- TaCl5 on Si-terminated TaSi2(10-12) with 7.9 Cl atoms per nm² preadsorbed, slab area 1.53 × 10⁻¹⁴ cm² per cell: optB88-vdW//rev-vdW-DF2 (remark: the same calculation in rev-vdW-DF2 missed its lab check on clean surfaces; the surface itself rearranges; the layer rearranges into a lower form than its reference; may include a further rebuilding of the surface; the clean surface was searched harder than the layer; it binds differently on the clean surface) change in E_ads with respect to the pristine surface (positive = less strongly bound) 1.07 eV
- InGaZnO4 in the amorphous phase, Ga atom (bonded to 4 O; 3.53 Å from the defect) at an O vacancy with one H 2.4 Å away (charge -1; as H on metal; the missing O was bonded to 3 In and 1 Ga; the metals nearest to the vacant site are Ga at 1.4 Å, In at 1.9 Å, In at 2.1 Å, In at 2.5 Å and Ga at 3.4 Å): HSE06 on r2SCAN geometries (remark: such values missed their lab check; a learned potential made the glass; it may ionize in a larger cell; metals trap two of the electrons, and in HSE06 such forms are almost never as stable as charge +1) quadrupole interaction constant C_Q of the ⁷¹Ga nucleus 25.2 MHz
- zircon-type HfSiO4, V(O)-B(Si) pair, charge +2, spin 1/2, about Cs symmetry, nucleus: B with 3 O at 1.34 to 1.41 Å, part of the defect, 1.41 Å from the atom with the most spin: PBEsol on HSE06 geometries isotropic hyperfine parameter a for ¹¹B -16.9 MHz, ¹¹B anisotropic hyperfine constant b (A∥ = a + 2b) 2.90 MHz, ¹¹B quadrupolar coupling constant CQ 2.92 MHz, Voronoi spin population of the atom -0.012 electrons
- 2H-AlN, point defect Ir(Al), charge +1, spin 1/2, about C1 symmetry, nucleus: Al with 4 N at 1.87 to 1.88 Å, 3.25 Å from the atom with the most spin: PBEsol on HSE06 geometries Voronoi spin population of the atom 0.018 electrons
- luzonite-type Ga3AlAs4, point defect Pd(Al), alloy with an ordered atomic arrangement: DD-RSH-CAM ZPL energy for electron capture by the 0 charge state 1.18 eV
- Fe_4/MgO(100) (clean surface), no reaction with the surface: PBEsol (remark: the same calculation in r2SCAN+rVV10 missed its lab check; a larger cell may hold a lower, longer shape) energy of the heaped or upright form relative to the flat-lying form -0.50 eV
- bond-breaking step that turns adsorbed AlClF into adsorbed AlF plus chlorine adatom on Al/Ru-terminated RuAl(110): harmonic transition-state theory on optB88-vdW//rev-vdW-DF2 (remark: the same calculation in rev-vdW-DF2 missed its lab check on barriers) base-10 logarithm of the forward reaction rate constant in s⁻¹ at 200 °C 10.6, base-10 logarithm of the forward reaction rate constant in s⁻¹ at 300 °C 10.9, base-10 logarithm of the forward reaction rate constant in s⁻¹ at 400 °C 11.1, log10 of the backward rate constant in site⁻¹ s⁻¹ at 300 °C and unit coverages 10.5
- an interstitial N2 molecule in amorphous In-Ga-Zn oxide (In:Ga:Zn = 2:3:1), mean over sites beside voids: HISS + transition-state theory with r2SCAN prefactors (remark: a learned potential made the glass; not checked against measurements; a lower hop is often missed; one hop doesn't show how mobile it is) log10 of the per-second rate of N2 relocation over the lowest barrier, 0 charge state, 100 °C -16.8, log10 of the per-second rate of N2 relocation over the lowest barrier, 0 charge state, 250 °C -8.4, log10 of the per-second rate of N2 relocation over the lowest barrier, 0 charge state, 400 °C -3.7
- SiGe (F-43m) with Cd on 6.25% of the Ge sites (1.5×10²¹ cm⁻³), ordered alloy, periodic array of neutral dopants, at the undoped r2SCAN lattice, no spin-orbit coupling: TASK on r2SCAN geometries (remark: not checked against measurements) shift caused by doping in the lowest of the levels split from the top of the valence band -0.841 eV, share of the valence-band-edge spectral weight in the lowest split level 23 %, doping shift ΔEv of the second-lowest-energy component of the split VB edge 0.556 eV, spectral weight w of the second-lowest-lying state split from the VB edge 74 %
- the gas-phase dissociative ionization e⁻ + B(iPr)3 → B(iPr)2⁺ + iPr + 2 e⁻: B2GP-PLYP-D3(BJ)//ωB97X-D3(BJ) (remark: not checked against measurements) thermochemical threshold at 0 K 9.66 eV
- amorphous 1:4:1 indium-gallium-zinc oxide, O atom (bonded to 1 In and 2 Ga; 2.69 Å from the defect) at an O vacancy holding two H (charge +2; as one H on metal and a hydroxyl; the missing O was bonded to 1 In, 1 Ga and 1 Zn; nearest metals Ga at 2.1 Å, Zn at 2.2 Å, In at 2.7 Å, Ga at 2.8 Å and Zn at 3.1 Å): HSE06 on r2SCAN geometries (remark: such values missed their lab check; a learned potential made the glass) ¹⁷O quadrupole coupling constant (C_Q) 6.16 MHz
- hydroxylated α-Al2O3(1-102), with 4.1 terminal OH and 4.1 bridging OH per nm², after adsorbing 0.8 HCl per nm², periodic surface cell, 1.22 nm² in area: HSE06//r2SCAN+rVV10 (remark: the starting surface has a lower form) valence band maximum of the slab's upper half relative to vacuum -7.50 eV, conduction band minimum of the slab's upper half relative to vacuum -1.20 eV
- amorphous 10:1:1 indium-gallium-zinc oxide, In atom (with a share of the trapped electrons; neighbours O at 2.00, 2.17, 2.30 and 2.65 Å; nearest metal In at 2.88 Å; 4.3 Å from the defect) at interstitial H (charge -1; as a hydroxyl; nearest metals In at 2.7 Å, In at 2.8 Å, In at 2.8 Å, In at 3.0 Å and In at 3.0 Å): r²SCAN (remark: such values missed their lab check, which had only other elements; a learned potential made the glass; metals trap two of the electrons, and in HSE06 such forms are almost never as stable as charge +1; includes a lasting rearrangement of the glass; the sign means little, as η is near 1) C_Q (e²qQ/h) of ¹¹⁵In -331 MHz, quadrupole asymmetry parameter η 0.91
- Ga–P bond oxidation in Ga(OH)2(H2O)-PH2 (GaP cluster model) by aqueous H2O2, 6 extra explicit H2O, [etchant] = 1 M, multistep oxidation pathway: ωB97M-V/SMD//B3LYP-D4 (remark: this method missed its lab check; probably too high, as this functional overestimates saddles with a long O-O bond; includes the metal's uptake of water; the metal may hold too few waters) electronic energy of the third transition state relative to the separated reactants (P-O forms, Ga-P breaks, O-O breaks and H transfer) 37.6 kJ/mol
- NaCl-type AlN with silicon substituting for 8.33% of the cations and carbon for 8.33% of the anions, relaxed lattice parameters and positions (zero stress), one Al44Si4C4N44 SQS, no configurational averaging: r²SCAN (remark: the same calculation in r2SCAN+rVV10 missed its lab check) energy relative to the wurtzite-type (B4) structure 440.6 meV per formula unit
- α-quartz SiO2(10-10) with 7.6 vicinal silanols per nm², Zr atom (bonded to 4 Cl, and to O of the surface) of intact adsorbed ZrCl4, adsorbed at a surface density of 0.76 × 10¹⁴ per cm²: HSE06 ΔSCF on r2SCAN+rVV10 geometries (remark: its lab check passed, but had no case like this; its calibration, in a metal, may not carry over; less sure for a transition metal in a compound) EB(Zr 3d5/2) (adsorbate-free surface E_vac = 0, calibrated to one experimental line) 188.44 eV
- beta-Ga2O3 (C2/m), Ca on Ga's site next to Ti on Ga's site, charge +1, spin 1/2, on the Ga site with 6 O at a mean 2.00 Å and the Ga site with 6 O at a mean 2.00 Å, about C1 symmetry, nucleus: Ga with 4 O at 1.80 to 1.91 Å, 1.91 Å from the atom with the most spin: HSE06 ⁶⁹Ga quadrupolar coupling constant CQ 36.9 MHz, η 0.29, Voronoi spin population of the atom -0.005 electrons, Ns↑ − Ns↓ in the atom's PAW sphere -0.004 electrons, atomic p spin population ρp (PAW sphere) -0.009 electrons, d-orbital spin population in the atom's PAW sphere 0.005 electrons
- aqueous cleavage of the Si-O bond of SiH2(SiH3)-OH (a cluster model of silicon) by water (helped by H3PO4), associative attack at 1 molar etchant, with 3 more water molecules included explicitly: r2SCAN-D4/SMD//B3LYP-D4 (remark: this method missed its lab check; the change with temperature is unreliable) log₁₀(k_TST/s⁻¹) per bond (80 °C, [etchant] = 1 M) 2.1, log₁₀(k_TST/s⁻¹) per bond (160 °C, [etchant] = 1 M) 2.5
- hexagonal La2O3, point defect Sn(La), charge -2, spin 1/2, about C1 symmetry, nucleus: O with 1 Sn at 2.31 Å and 3 La at 2.31 to 2.45 Å, 2.31 Å from the atom with the most spin, mean of 2 alike: r2SCAN on HSE06 geometries (remark: this charge is never the stable one; in a test radical the isotropic part was over 25% off the all-electron value) isotropic part of the ¹⁷O hyperfine tensor -23.5 MHz, A_dip(¹⁷O) (A∥ = A_iso + 2A_dip) -9.74 MHz
- SiO2 on Si(001), added P atom (bonded to 3 Si at 2.29 to 2.31 Å; 0.6 Å into the Si from the interface) at a Si dangling bond (backed by three Si, a model of the Pb1 centre) with P in place of the Si (charge 0; 0.6 Å into the Si from the interface) in a stack: HSE06 ΔSCF (remark: atoms' shifts narrowly missed their lab check; one small model of the interface) Si-VBM-referenced P 2p3/2 binding energy Eb with single-line calibration to experiment 128.45 eV
- the reaction HCOOH* → CHOH* + O* on Ir(211) precovered with 1.6 hfac per nm², 1.82 nm² cell, hfac: hexafluoroacetylacetonate: harmonic transition-state theory on RPBE//rev-vdW-DF2 base-10 logarithm of the forward reaction rate constant in s⁻¹ at 200 °C 1.5, base-10 logarithm of the forward reaction rate constant in s⁻¹ at 300 °C 3.3, base-10 logarithm of the forward reaction rate constant in s⁻¹ at 400 °C 4.7, log10 of the backward rate constant in site⁻¹ s⁻¹ at 300 °C and unit coverages 1.8
- clean Si(001)-2×1, strained by +3.0% in its plane, neutral N atom on Si's site, 2.51 nm² cell: r2SCAN+rVV10 (remark: this method missed its lab check; a bare dimer is flat rather than buckled in some state; includes a rearrangement of the surface; on this stretched face a flat dimer may be lower) energy of the atom in the third layer under a dimer row relative to the ninth layer -2.05 eV, energy of the atom in the sixth layer relative to the ninth layer 0.12 eV
- bare Si(100) slab with p(2×2) dimer buckling, C atom (in C12H29N3Ta; bonded to N and 3 C) of reacted Ta(NtBu)(NEt2)3 (split into C12H29N3Ta (on Si) and C4H10N (on Si)), adsorbed at a surface density of 0.42 × 10¹⁴ per cm²: HSE06 ΔSCF on r2SCAN+rVV10 geometries (remark: not checked against measurements; other products may be lower) core-level C 1s binding-energy shift (relative to C bonded to N and 3 C in gaseous Ta(NtBu)(NEt2)3) 0.47 eV
- otherwise clean Ge0.875Sn0.125(001)-(2×1) strained to the Ge lattice constant (−1.9%), reaction Cl* + H* → HCl(g) (recombinative desorption) at neighbouring atoms of two dimers in one row (Ge-Cl and Ge-H), slab model with a 2.56 nm² lateral cell: transition-state theory on RPBE//r2SCAN+rVV10 (remark: r2SCAN+rVV10 missed its lab check on barriers; a state with two lone dangling bonds may have a lower, spin-polarized form; one random arrangement of the alloy; the saddle may be that of another motion) log10 of k in 1/s for the activated step at a temperature of 300 °C 3.6, log10 of k in 1/s for the activated step at a temperature of 400 °C 5.2, log10 of k in 1/s for the activated step at a temperature of 500 °C 6.4
- originally bare β-Si3N4(10-10) where 2 N were replaced by 3 O at 0.8 per nm², recoil ejection of SiO from the surface, collective outward surface-normal recoil of 14.74 eV on SiO with its co-shared ligands, 3 Si-N and 1 O-Si substrate bonds, Si 1.21 Å below the highest atom, 1.32 nm² cell, 0 K, one trajectory: r2SCAN molecular dynamics change in SiO height from 0 to 6.9 fs 0.53 angstrom, change in SiO height from 0 to 15.03 fs 1.05 angstrom, change in SiO height from 0 to 25.76 fs 1.54 angstrom, change in SiO height from 0 to 41.68 fs 2.05 angstrom, change in SiO height from 0 to 62.26 fs 2.54 angstrom, change in SiO height from 0 to 84.2 fs 3.03 angstrom
- Cl-terminated m-HfO2(-111) (9.2 Cl nm⁻²), reaction Hf* + 4 Cl* + 2 PF3(g) → Hf vacancy + HfCl4(PF3)2(g) at a top Hf atom (originally bonded to 4 O and 3 Cl), periodic surface cell, 1.31 nm² in area: HSE06-D3(BJ)//r2SCAN+rVV10 (remark: not checked against measurements; includes the strain of a crowded layer; may include a rearrangement of the surface) overall reaction energy per atom removed 1.32 eV
- ScF3(100) at its fivefold site, reaction Sc* + 3 F* + 3 Ga(NMe2)3(g) → Sc vacancy + Sc(NMe2)3(g) + 3 GaF(NMe2)2(g) at a top Sc atom (originally bonded to 5 F), 1.62 nm² cell: RPBE//r2SCAN+rVV10 (remark: r2SCAN+rVV10 missed its lab check on which materials etch; includes a rearrangement of the surface; the vacancy's form may be peculiar to r2SCAN+rVV10) overall reaction energy per atom removed 6.18 eV
- anatase TiO2 (I41/amd) containing 1.8×10²¹ cm⁻³ substitutional F on O sites (3.12% site fraction), non-SOC calculation, ordered array of neutral impurities, host at its undoped r2SCAN lattice constants: LAK on r2SCAN geometries (remark: not checked against measurements) free-electron-to-donor ratio n/ND 1
- As-vacancy defect near the interface of pseudomorphically strained In0.5Ga0.5P on GaAs(001), 2.1 Å into the GaAs from interface 1, at a site bonded to 4 Ga, Fermi level at the VBM of GaAs, against grey As: r²SCAN (remark: one site in one model; the defect moves or rebonds away from this site; not converged with the cell's size; not checked against measurements) E_f (q = -3) 5.67 eV
- polar orthorhombic (Pca21) ZrO2 with Sc on 3.12% of the cation sites and H on 1.56% of the anion sites, stress-free, one quasi-random Zr31ScO63H cell, single domain, axis 1 the long one and 3 along the polarization as counted from fluorite: LDA (remark: not checked against measurements) C11 399 GPa, C22 388 GPa, C33 373 GPa, C23 132 GPa, C13 128 GPa, C12 164 GPa
- the first transition state in the aqueous cleavage of the Si-N bond of Si(OH)3-NHSi(NH2)3 (a cluster model of silicon nitride) by acid hydrolysis with H3O⁺, 3 further explicit waters, etchant at 1 mol/L, associative path; at this point: Si-O forms: B3LYP-D4/C-PCM Si-N bond distance (bond to the leaving group) 1.888 angstrom, imaginary frequency magnitude 136 cm⁻¹, bond-forming Si–O distance 2.374 angstrom, ∠(incoming group···central atom–leaving group) 174 degrees
- interstitial H near the interface of amorphous Al2O3 on ZnO(11-20), 2.3 Å into ZnO from interface 1, bonded to 1 O in charge state +1 and to 2 Zn in charge state -1: HSE06 (remark: one site in one model; this method missed its lab check) A_iso(1H) of the atom with the highest spin population, q = 0 1138.3 MHz